At the PBEsol (partly with r²SCAN force constants) + T-matrix level, substitutional silver on the carbon site (Ag_C) in zinc-blende carborundum (charge +3) (remark: not checked against measurements; the defect's scattering is probably a little low; a weak resonance can come from the cell's size; from a small supercell, whose images affect the defect strongly) shows a ν_res for phonon scattering of 2.1 THz.
At the HSE06 (partly with r²SCAN force constants) + T-matrix level, vanadium at a substitutional site in diamond (carbon) (charge -1, 2 unpaired electrons) (remark: not checked against measurements; leaves out scattering by the defect's spin or reorientation; from a small supercell, whose images affect the defect strongly) shows a ν_res for phonon scattering of 6.9 THz.
According to r²SCAN + T-matrix, substitutional boron on the nitrogen site (B_N) in beta-trisilicon tetranitride (2c (on the threefold axis) N site, neutral, B relaxed off the site) (remark: not checked against measurements; this method makes the pure crystal's conductivity far too high) has a ν_res for phonon scattering of 5.5 THz.
According to PBEsol (partly with r²SCAN force constants) + T-matrix, substitutional rhenium on the aluminum site (Re_Al) in aluminium nitride (AlN) (charge +2, 2 unpaired electrons) (remark: not checked against measurements; the defect's scattering is probably a little low; a weak resonance can come from the cell's size; leaves out scattering by the defect's spin or reorientation) has a ν_res for phonon scattering of 2.3 THz.
According to PBEsol (partly with r²SCAN force constants) + T-matrix, interstitial Ni in BN (F-43m) (neutral) (remark: not checked against measurements; rough, as a distortion around the defect is nearly unstable) has a ν_res for phonon scattering of 3.0 THz.
According to HSE06 (partly with r²SCAN force constants) + T-matrix, substitutional titanium on the indium site (Ti_In) in indium monophosphide (InP) (charge +1) (remark: not checked against measurements; the defect's scattering is probably a little low; a weak resonance can come from the cell's size) has a ν_res for phonon scattering of 3.0 THz.
At the r²SCAN + T-matrix level, W on Si's site in diamond cubic Si (Fd-3m) (neutral, 2 unpaired electrons) (remark: not checked against measurements; leaves out scattering by the defect's spin or reorientation) shows a ν_res for phonon scattering of 2.2 THz.